crystal  system  functional  remark  E<sub>vac</sub> − E<sub>VBM</sub>(bulk) on the side with the higher vacuum level [eV]  ionisation energy I from bulk E<sub>v</sub> at the face with lower E<sub>vac</sub> [eV]
freestanding (01-12)-oriented α-Ga<sub>2</sub>O<sub>3</sub> (corundum structure, R-3c) film 7 cation layers thick  indexed with a = 5.0 Å, b = 5.0 Å, c = 13.4 Å, no adsorbates  one-shot HSE06 on r2SCAN+rVV10 orbitals and geometries  this method missed its lab check; the k-mesh can miss a band edge  9.41  8.09